Simulation summary

We ran ωB97M-V//ωB97X-D3(BJ) on the gas-phase ion-pair formation e⁻ + SiH3(NSi2H6) → SiH2(NSi2H6)⁺ + H⁻ + e⁻ (remark: not checked against measurements) and found that its thermochemical threshold Eth(0 K) is 9.64 eV.
We ran r2SCAN-D4//ωB97X-D3(BJ) on the gas-phase dissociative ionization e⁻ + MoOFCl → MoOCl + F⁺ + 2 e⁻ (remark: not checked against measurements) and found that its thermochemical threshold Eth(0 K) is 23.20 eV.
When the gas-phase DEA reaction SiH3(OCH2CF3) + e⁻ → SiH2(OCH2CF3) + H⁻ is calculated with r2SCAN-D4//ωB97X-D3(BJ) (remark: not checked against measurements), the thermochemical threshold Eth(0 K) is 3.05 eV.
When the gas-phase dissociative ionization e⁻ + Ge(GeH3)Cl3 → Ge(GeH3)Cl2 + Cl⁺ + 2 e⁻ is calculated with PBE0-D3(BJ)//ωB97X-D3(BJ) (remark: not checked against measurements), the thermochemical threshold Eth(0 K) is 16.77 eV.
When the gas-phase dissociative ionization e⁻ + Si(nPr)Cl2 → Si(nPr)Cl⁺ + Cl + 2 e⁻ is calculated with CCSD(T)//ωB97X-D3(BJ) (remark: not checked against measurements), the thermochemical threshold Eth(0 K) is 11.61 eV.
We ran B2GP-PLYP-D3(BJ)//ωB97X-D3(BJ) on Br atom elimination upon electron attachment to isolated GaBr3(C2H4) yielding GaBr2(C2H4)⁻ as fragments held weakly together (remark: not checked against measurements) and found that its thermochemical threshold Eth(0 K) is 0.69 eV.
We ran B2GP-PLYP-D3(BJ)//ωB97X-D3(BJ) on electron-impact cracking of SnCl(OH) gas to Sn(OH)⁺ + Cl + 2e⁻ (remark: not checked against measurements) and found that its thermochemical threshold Eth(0 K) is 10.79 eV.
We ran ωB97M-V//ωB97X-D3(BJ) on the gas-phase ion-pair formation e⁻ + ZnMe(NEt2) → ZnMe⁻ + NEt2⁺ (rearranged) + e⁻ (remark: not checked against measurements) and found that its thermochemical threshold Eth(0 K) is 7.34 eV.